Calculations on the ledge along [010] on the (100)-oriented surface of TiN in Fm-3m, #225 (single-layer height, without reconstruction) with GGA-PBEsol (remark: the same calculation in r2SCAN+rVV10 missed its lab check) yield a formation energy per unit step length extrapolated to the non-interacting step limit from terrace widths between 4.2 and 12.6 Å of 233.3 meV/Å.
Calculations on the ledge along [1-10] on the (110)-oriented surface of RuAl in Pm-3m, #221 (single-layer height, without reconstruction) with GGA-PBEsol (remark: the same calculation in r2SCAN+rVV10 missed its lab check; not converged with the slab's thickness or the k-mesh) yield a formation energy per unit step length extrapolated to the non-interacting step limit from terrace widths between 6.0 and 14.9 Å of 35.3 meV/Å.
Calculations on the step along [011] on the Al-terminated (100) surface of NiAl in Pm-3m, #221 (single-layer height, without reconstruction) with RPBE on rescaled PBEsol geometries (remark: the same calculation in r2SCAN+rVV10 missed its lab check) yield a formation energy per unit step length extrapolated to the non-interacting step limit from terrace widths between 4.0 and 12.1 Å of 28.8 meV/Å.
Calculations on the ledge along [011] on the (100)-oriented surface of Rh in Fm-3m, #225 (single-layer height, without reconstruction) with LDA on rescaled PBEsol geometries (remark: the same calculation in r2SCAN+rVV10 missed its lab check) yield a formation energy per unit step length extrapolated to the non-interacting step limit from terrace widths between 4.0 and 14.7 Å of 89.2 meV/Å.
Calculations on the B step edge (close-packed, triangular microfacet) on the (111) face of Al in Fm-3m, #225 (single-layer height, without reconstruction) with LDA on rescaled PBEsol geometries (remark: the same calculation in r2SCAN+rVV10 missed its lab check) yield a formation energy per unit step length extrapolated to the non-interacting step limit from terrace widths between 5.7 and 15.6 Å of 93.1 meV/Å.
Calculations on the step along [0-11] (that of faces tilted towards (100)) on the (211) surface of Mo in Im-3m (unreconstructed, one layer high) with GGA-PBEsol (remark: the same calculation in r2SCAN+rVV10 missed its lab check; depends on the convention for the terraces' area, here their perpendicular projection) yield a formation energy per unit step length extrapolated to the non-interacting step limit from terrace widths between 4.5 and 15.4 Å of 106.8 meV/Å.
Calculations on the open [1-100] step on the (0001) surface of Ru in P63/mmc, #194 (single-layer height, without reconstruction) with r2SCAN+rVV10 on rescaled PBEsol geometries (remark: this method missed its lab check; run without spin, though a magnetic state lies lower) yield a formation energy per unit step length extrapolated to the non-interacting step limit from terrace widths between 4.0 and 9.4 Å of 256.7 meV/Å.
Calculations on the step along [001] on the (110) surface of Cu in Fm-3m (unreconstructed, one layer high) with GGA-PBEsol (remark: the same calculation in r2SCAN+rVV10 missed its lab check) yield a formation energy per unit step length extrapolated to the non-interacting step limit from terrace widths between 3.8 and 13.9 Å of 44.6 meV/Å.
Calculations on the ledge along [011] on the (100)-oriented surface of Ir in Fm-3m, #225 (single-layer height, without reconstruction) with LDA on rescaled PBEsol geometries (remark: the same calculation in r2SCAN+rVV10 missed its lab check; not converged with the slab's thickness or the k-mesh) yield a formation energy per unit step length extrapolated to the non-interacting step limit from terrace widths between 4.1 and 14.9 Å of 78.3 meV/Å.